Computed values

When CsCuHfSe₃ in #63 is calculated with HSE06, the κL along a at 300 K (HSE06, BTE) is 2.03 W/m·K, the HSE06 phonon thermal conductivity in the b direction at 300 K from Boltzmann transport theory is 0.44 W/m·K, the κL,c (300 K, BTE, HSE06) is 1.63 W/m·K, the phonon mean free path at 50% cumulative lattice thermal conductivity at 300 K (BTE, HSE06) is 8.7 nm, the average lattice thermal conductivity without isotope scattering at 300 K from the Boltzmann transport equation using HSE06 is 1.37 W/m·K and the HSE06-BTE ratio of four-phonon to total scattering for heat-conducting modes at T = 300 K is 18.1 %.
We ran HSE06 on AlSiCN in #156 and found that its κL along a at 300 K (HSE06, BTE) is 350.25 W/m·K, its HSE06 phonon thermal conductivity in the b direction at 300 K from Boltzmann transport theory is 350.25 W/m·K, its κL,c (300 K, BTE, HSE06) is 240.47 W/m·K, its phonon mean free path at 50% cumulative lattice thermal conductivity at 300 K (BTE, HSE06) is 495.1 nm, its average lattice thermal conductivity without isotope scattering at 300 K from the Boltzmann transport equation using HSE06 is 321.91 W/m·K and its HSE06-BTE ratio of four-phonon to total scattering for heat-conducting modes at T = 300 K is 1.6 %.
We ran HSE06 on HfMoN₂ in #62 (remark: without scattering by electrons; metallic, and in good metals electrons carry most of the heat; the lattice part leaves out scattering by electrons, so may be too high) and found that its κL along a at 300 K (HSE06, BTE) is 12.02 W/m·K, its HSE06 phonon thermal conductivity in the b direction at 300 K from Boltzmann transport theory is 25.51 W/m·K, its κL,c (300 K, BTE, HSE06) is 11.15 W/m·K, its average lattice thermal conductivity without isotope scattering at 300 K from the Boltzmann transport equation using HSE06 is 17.30 W/m·K and its HSE06 BTE lattice thermal conductivity κL in the best-conducting direction at 300 K is 25.51 W/m·K.
When CoAl2O4 in Fd-3m is calculated with HSE06 (remark: without scattering by spins), the κL along a at 300 K (HSE06, BTE) is 30.96 W/m·K, the HSE06 phonon thermal conductivity in the b direction at 300 K from Boltzmann transport theory is 30.96 W/m·K, the κL,c (300 K, BTE, HSE06) is 30.96 W/m·K, the average lattice thermal conductivity without isotope scattering at 300 K from the Boltzmann transport equation using HSE06 is 31.02 W/m·K and the HSE06 BTE lattice thermal conductivity κL in the best-conducting direction at 300 K is 30.96 W/m·K.
When MgAl2GeN4 in I-42m is calculated with HSE06, the κL along a at 300 K (HSE06, BTE) is 94.14 W/m·K, the HSE06 phonon thermal conductivity in the b direction at 300 K from Boltzmann transport theory is 94.14 W/m·K, the κL,c (300 K, BTE, HSE06) is 90.48 W/m·K, the phonon mean free path at 50% cumulative lattice thermal conductivity at 300 K (BTE, HSE06) is 190.5 nm, the average lattice thermal conductivity without isotope scattering at 300 K from the Boltzmann transport equation using HSE06 is 105.07 W/m·K and the HSE06-BTE ratio of four-phonon to total scattering for heat-conducting modes at T = 300 K is 1.4 %.
When AlSiO₃ in #162 is calculated with HSE06, the κL along a at 300 K (HSE06, BTE) is 94.86 W/m·K, the HSE06 phonon thermal conductivity in the b direction at 300 K from Boltzmann transport theory is 94.86 W/m·K, the κL,c (300 K, BTE, HSE06) is 43.91 W/m·K, the phonon mean free path at 50% cumulative lattice thermal conductivity at 300 K (BTE, HSE06) is 234.8 nm, the average lattice thermal conductivity without isotope scattering at 300 K from the Boltzmann transport equation using HSE06 is 78.28 W/m·K and the HSE06-BTE ratio of four-phonon to total scattering for heat-conducting modes at T = 300 K is 1.7 %.
We ran HSE06 on Na3BP2 in P21/c and found that its κL along a at 300 K (HSE06, BTE) is 0.88 W/m·K, its HSE06 phonon thermal conductivity in the b direction at 300 K from Boltzmann transport theory is 0.84 W/m·K, its κL,c (300 K, BTE, HSE06) is 1.11 W/m·K, its phonon mean free path at 50% cumulative lattice thermal conductivity at 300 K (BTE, HSE06) is 8.9 nm, its average lattice thermal conductivity without isotope scattering at 300 K from the Boltzmann transport equation using HSE06 is 0.95 W/m·K and its HSE06-BTE ratio of four-phonon to total scattering for heat-conducting modes at T = 300 K is 21.5 %.
When CuInSnS4 in Imma is calculated with HSE06, the κL along a at 300 K (HSE06, BTE) is 2.81 W/m·K, the HSE06 phonon thermal conductivity in the b direction at 300 K from Boltzmann transport theory is 1.88 W/m·K, the κL,c (300 K, BTE, HSE06) is 2.58 W/m·K, the phonon mean free path at 50% cumulative lattice thermal conductivity at 300 K (BTE, HSE06) is 43.2 nm, the average lattice thermal conductivity without isotope scattering at 300 K from the Boltzmann transport equation using HSE06 is 2.43 W/m·K and the HSE06-BTE ratio of four-phonon to total scattering for heat-conducting modes at T = 300 K is 13.1 %.